{"formula": "the reaction Al(N(CH3)2)3Cl* → Al(N(CH3)2)2Cl* + N(CH3)2* on Al-terminated Al3Ta(110)", "xc": "harmonic transition-state theory on r2SCAN+rVV10//rev-vdW-DF2", "remark": "the same calculation in rev-vdW-DF2 missed its lab check on barriers; the barrier may be too low, as DFT didn't follow the whole path", "log10 of the forward rate constant in s⁻¹ (200 °C)": 10.0, "log10 of the forward rate constant in s⁻¹ (300 °C)": 10.5, "log10 of the forward rate constant in s⁻¹ (400 °C)": 10.9, "log10 of the backward rate constant in s⁻¹ (300 °C, per site at unit coverages)": 0.5}
{"formula": "the reaction Ni(CH2CHCH2)2* + H* → Ni(CH2CHCH2)* + CH3CHCH2* on Ni-terminated δ-Ni2Si(100) (axes b < a < c)", "xc": "harmonic transition-state theory on rev-vdW-DF2", "remark": "this method missed its lab check on barriers; the barrier may be far too high, as the path may not begin at the reactant's lowest pose", "log10 of the forward rate constant in s⁻¹ (200 °C, per site at unit coverages)": 6.2, "log10 of the forward rate constant in s⁻¹ (300 °C, per site at unit coverages)": 7.4, "log10 of the forward rate constant in s⁻¹ (400 °C, per site at unit coverages)": 8.2, "log10 of the backward rate constant in s⁻¹ (300 °C, per site at unit coverages)": 1.2}
{"formula": "decomposition of surface-bound CF2O to surface-bound CF2 and oxygen adatom on Cu(111)", "xc": "harmonic transition-state theory on optB88-vdW//rev-vdW-DF2", "remark": "the same calculation in rev-vdW-DF2 missed its lab check on barriers", "log10 of the forward rate constant in s⁻¹ (200 °C)": -4.4, "log10 of the forward rate constant in s⁻¹ (300 °C)": -1.8, "log10 of the forward rate constant in s⁻¹ (400 °C)": 0.1, "log10 of the backward rate constant in s⁻¹ (300 °C, per site at unit coverages)": 10.7, "log10 of the reaction probability per collision from the gas (300 °C)": -14.9}
{"formula": "the reaction Ir(CH2CHCH2)* → Ir(CH2CCH2)* + H* on Ir(211)", "xc": "harmonic transition-state theory on rev-vdW-DF2", "remark": "this method missed its lab check on barriers", "log10 of the forward rate constant in s⁻¹ (200 °C)": 7.0, "log10 of the forward rate constant in s⁻¹ (300 °C)": 8.0, "log10 of the forward rate constant in s⁻¹ (400 °C)": 8.8, "log10 of the backward rate constant in s⁻¹ (300 °C, per site at unit coverages)": 5.2}
{"formula": "transfer of one O atom from adsorbed CH3C(O)2CHC(CH3)O to the Ru(0001) surface to leave adsorbed acetylacetonate", "case": "acac: acetylacetonate", "xc": "harmonic transition-state theory on optB88-vdW//rev-vdW-DF2", "remark": "the same calculation in rev-vdW-DF2 missed its lab check on barriers", "log10 of the forward rate constant in s⁻¹ (200 °C)": 11.6, "log10 of the forward rate constant in s⁻¹ (300 °C)": 12.0, "log10 of the forward rate constant in s⁻¹ (400 °C)": 12.2, "log10 of the backward rate constant in s⁻¹ (300 °C, per site at unit coverages)": 1.7}
{"formula": "surface reaction CNH2_ads → NH2_ads + C_ads at the Si-terminated (110) surface of Mo3Si", "xc": "harmonic transition-state theory on rev-vdW-DF2", "remark": "this method missed its lab check on barriers", "log10 of the forward rate constant in s⁻¹ (200 °C)": 0.8, "log10 of the forward rate constant in s⁻¹ (300 °C)": 3.1, "log10 of the forward rate constant in s⁻¹ (400 °C)": 4.7, "log10 of the backward rate constant in s⁻¹ (300 °C, per site at unit coverages)": 2.8}
{"formula": "splitting of an adsorbed CO species into atomic C and atomic O, both adsorbed on Ni(111)", "xc": "harmonic transition-state theory on rev-vdW-DF2", "remark": "this method missed its lab check on barriers", "log10 of the forward rate constant in s⁻¹ (200 °C)": -17.4, "log10 of the forward rate constant in s⁻¹ (300 °C)": -12.2, "log10 of the forward rate constant in s⁻¹ (400 °C)": -8.6, "log10 of the backward rate constant in s⁻¹ (300 °C, per site at unit coverages)": -1.0, "log10 of the reaction probability per collision from the gas (300 °C)": -11.1}
{"formula": "elementary step RhCl(CO)2* → Rh(CO)2* + Cl* on O-covered Rh(111) with 6.0 preadsorbed O atoms per nm²", "case": "surface cell area 1.01 nm²", "xc": "harmonic transition-state theory on r2SCAN+rVV10//rev-vdW-DF2", "remark": "the same calculation in rev-vdW-DF2 missed its lab check on clean surfaces' barriers; the barrier may be too high, as the path starts above the reactants' lowest state; the layer rearranges into a higher form than its reference, and a lower one may exist; the slab's lower magnetic state isn't used; may be too fast, as any rise to the separated fragments isn't counted", "log10 of the forward rate constant in s⁻¹ (200 °C)": 5.9, "log10 of the forward rate constant in s⁻¹ (300 °C)": 7.1, "log10 of the forward rate constant in s⁻¹ (400 °C)": 8.0, "log10 of the reaction probability per collision from the gas (300 °C, if the layer doesn't block it)": 0.0}